## ordered Sc0.5Al0.5N in R-3m, rhombohedral, substitutional Si impurity at the Al site (SiAl), 1 in 7
PBEsol results
unit-cell edge length a: 3.011 angstrom
length of lattice vector c: 14.72 angstrom
doped-site bond distance d_avg, averaged over the 6 nearest neighbours: 1.988 angstrom
per-atom volume change ΔV/V0: -1.307 %

## CaMgGe2Si2 in R3m, rhombohedral, neutral C in an interstitial position (C(i)), 24-atom cell
LDA results
DOS near EF (about ±0.4 eV): 0.188 states/eV per atom

## zinc-blende AlP
PBE results
formation energy: -0.6 eV per atom
measured: formation enthalpy = -0.8628 eV/atom (single crystal, 298 K)

## TaNbAsP(100) in Imm2, orthorhombic, 10.1 Å film
PBEsol results
mean nearest-neighbour (NN) spacing: 2.488 angstrom
slab thickness d between the centres of the outermost atoms: 8.723 angstrom
minimum nearest-neighbour distance: 2.365 angstrom

## cerium zirconium oxide (Ce3ZrO8) in Pm-3m, cubic
r2SCAN results
calculated E_gap: 2.2 eV

## ordered In0.5Al0.5Sb in P-4m2, tetragonal, substitutional Te impurity at the Sb site (TeSb), 1 in 16
PBE results
remark: doubtful: it includes the strain energy of another functional's geometry
ΔE_sub: -0.1 eV

## ordered Cd0.4Zn0.6O in R3m, rhombohedral, substitutional Al impurity at the Zn site (AlZn) (site 1 of 3), 1 in 9
PBEsol results
remark: doubtful: it includes the strain energy of another functional's geometry
ΔE_sub: -3.5 eV

## GeTe(10-10) in P63/mmc, hexagonal, 11.0 Å film
PBEsol results
surface energy: 0.4 J/m^2